DFT results

the gas-phase dissociation Ta(O)Me⁻ → TaMe + O⁻ by ωB97M-V//ωB97X-D3(BJ) (remark: not checked against measurements) -> ΔE of dissociation at 0 K 7.59 eV
InOCl⁻(g) → InO⁻(g) + Cl(g) by ωB97M-V//ωB97X-D3(BJ) (remark: not checked against measurements) -> ΔE of dissociation at 0 K 3.12 eV
gas-phase dissociation AlMeBr2⁺ → AlBr2 + CH3⁺ by ωB97M-V//ωB97X-D3(BJ) (remark: not checked against measurements) -> ΔE of dissociation at 0 K 3.31 eV
gas-phase dissociation GaCl(OMe)⁺ → GaCl + OCH3⁺ (rearranged) by ωB97M-V//ωB97X-D3(BJ) (remark: not checked against measurements) -> ΔE of dissociation at 0 K 0.74 eV
gas-phase dissociation SnCl3(acac)⁺ → SnCl2(acac)⁺ + Cl, acac: acetylacetonato by ωB97M-V//ωB97X-D3(BJ) (remark: not checked against measurements) -> ΔE of dissociation at 0 K 1.17 eV
gas-phase dissociation iPr-amd⁺ (rearranged) → (CH3)2CHNC(CH3)N + iPr⁺, parent molecule: the neutral radical of the N,N'-diisopropylacetamidinato ligand by ωB97M-V//ωB97X-D3(BJ) (remark: not checked against measurements) -> ΔE of dissociation at 0 K 4.87 eV
gas-phase Br-loss channel [AlBr3(C2H4)]⁺ → [AlBr2(C2H4)]⁺ + Br by ωB97M-V//ωB97X-D3(BJ) (remark: not checked against measurements) -> ΔE of dissociation at 0 K 1.02 eV
gas-phase dissociation Me-amd⁺ (rearranged) → CH3NC(CH3)N⁺ (rearranged) + CH3, parent molecule: the neutral radical of the N,N'-dimethylacetamidinato ligand by ωB97M-V//ωB97X-D3(BJ) (remark: not checked against measurements) -> ΔE of dissociation at 0 K 1.63 eV
gas-phase reaction SbOCl3⁻ → SbCl3 + O⁻ by ωB97M-V//ωB97X-D3(BJ) (remark: not checked against measurements; unsure, as CCSD(T) disagrees) -> ΔE of dissociation at 0 K 3.77 eV
gas-phase dissociation TeHMe⁻ (in loosely held pieces) → TeH⁻ + CH3 by ωB97M-V//ωB97X-D3(BJ) (remark: not checked against measurements; the ion is at best metastable) -> ΔE of dissociation at 0 K 0.10 eV
gas-phase reaction ClF4⁻ → ClF3 + F⁻ by ωB97M-V//ωB97X-D3(BJ) (remark: not checked against measurements) -> ΔE of dissociation at 0 K 2.47 eV
CFBrI2⁻(g) → CBrI2⁻(g) + F(g) by ωB97M-V//ωB97X-D3(BJ) (remark: not checked against measurements) -> ΔE of dissociation at 0 K 3.77 eV
formation of the Cl⁺ fragment ion from gaseous SFCl⁺ by neutral loss of SF by ωB97M-V//ωB97X-D3(BJ) (remark: not checked against measurements) -> ΔE of dissociation at 0 K 6.19 eV
formation of the F⁺ fragment ion from gaseous HfF(OH)2⁺ by neutral loss of Hf(OH)2 by ωB97M-V//ωB97X-D3(BJ) (remark: not checked against measurements) -> ΔE of dissociation at 0 K 17.13 eV
formation of the Cl⁺ fragment ion from gaseous SnClBr⁺ by neutral loss of SnBr by ωB97M-V//ωB97X-D3(BJ) (remark: not checked against measurements) -> ΔE of dissociation at 0 K 7.17 eV
decomposition of gaseous BH2(NH3)⁻ (loosely associated fragments) into neutral BH(NH3) and the H⁻ anion by ωB97M-V//ωB97X-D3(BJ) (remark: not checked against measurements; a ground state's spin is unsure) -> ΔE of dissociation at 0 K 4.99 eV
gas-phase dissociation SnCl2(OiPr)⁻ → SnCl(OiPr)⁻ + Cl by ωB97M-V//ωB97X-D3(BJ) (remark: not checked against measurements) -> ΔE of dissociation at 0 K 4.55 eV
gas-phase dissociation Pt(O2CH)⁻ (rearranged) → Pt⁻ + O2CH by ωB97M-V//ωB97X-D3(BJ) (remark: not checked against measurements) -> ΔE of dissociation at 0 K 3.46 eV
gas-phase dissociation MoCl(PMe3)2⁻ → MoCl(PMe3)⁻ + PMe3 by ωB97M-V//ωB97X-D3(BJ) (remark: not checked against measurements) -> ΔE of dissociation at 0 K 0.84 eV
the gas-phase dissociation CF3CH=CHF⁻ → CF3⁻ + CHF=CH, parent molecule: (E)-1,3,3,3-tetrafluoropropene by ωB97M-V//ωB97X-D3(BJ) (remark: not checked against measurements; the ion is at best metastable) -> ΔE of dissociation at 0 K 2.65 eV
dissociation of Mo(C2H4)(CO)3⁺ into Mo(CO)3 and C2H4⁺ in the gas phase by ωB97M-V//ωB97X-D3(BJ) (remark: not checked against measurements; far from the other functionals) -> ΔE of dissociation at 0 K 4.23 eV
gas-phase dissociation Si(CH2Ph)(OMe)3⁺ → Si(CH2Ph)(OMe)2 + OCH3⁺ (rearranged) by ωB97M-V//ωB97X-D3(BJ) (remark: not checked against measurements) -> ΔE of dissociation at 0 K 4.47 eV
neutral loss of MoH2 from rearranged gaseous MoH2Cl⁺ yielding Cl⁺ by ωB97M-V//ωB97X-D3(BJ) (remark: not checked against measurements) -> ΔE of dissociation at 0 K 8.93 eV
formation of the O⁺ fragment ion from gaseous ZrOBr⁺ by neutral loss of ZrBr by ωB97M-V//ωB97X-D3(BJ) (remark: not checked against measurements; a ground state's spin is unsure) -> ΔE of dissociation at 0 K 14.47 eV
decomposition of gaseous CF3SH⁻ (loosely associated fragments) into neutral CF2SH and the F⁻ anion, parent molecule: trifluoromethanethiol by ωB97M-V//ωB97X-D3(BJ) (remark: not checked against measurements) -> ΔE of dissociation at 0 K 2.64 eV
formation of the Br⁺ fragment ion from gaseous HfCl3Br⁺ by neutral loss of HfCl3 by ωB97M-V//ωB97X-D3(BJ) (remark: not checked against measurements) -> ΔE of dissociation at 0 K 5.28 eV
the gas-phase dissociation Me2NNH2⁺ → (CH3)2NNH⁺ + H, parent molecule: 1,1-dimethylhydrazine by ωB97M-V//ωB97X-D3(BJ) (remark: not checked against measurements) -> ΔE of dissociation at 0 K 2.71 eV
the gas-phase dissociation MnOCl2⁻ → MnCl2⁻ + O by ωB97M-V//ωB97X-D3(BJ) (remark: not checked against measurements; unsure, as CCSD(T) disagrees; spin-contaminated) -> ΔE of dissociation at 0 K 4.17 eV
gas-phase reaction SbI3⁻ → SbI2 + I⁻ by ωB97M-V//ωB97X-D3(BJ) (remark: not checked against measurements) -> ΔE of dissociation at 0 K 1.26 eV
gas-phase dissociation SiHMe⁻ → SiMe + H⁻ by ωB97M-V//ωB97X-D3(BJ) (remark: not checked against measurements) -> ΔE of dissociation at 0 K 3.10 eV
gas-phase dissociation cod⁺ → C8H11⁺ (SMILES [CH]1/C=C\CC/C=C\C1) + H, parent molecule: 1,5-cyclooctadiene by ωB97M-V//ωB97X-D3(BJ) (remark: not checked against measurements) -> ΔE of dissociation at 0 K 1.82 eV
formation of the GeH2⁻ product ion from gas-phase GeH2(OH)⁻ by OH loss by ωB97M-V//ωB97X-D3(BJ) (remark: not checked against measurements) -> ΔE of dissociation at 0 K 3.78 eV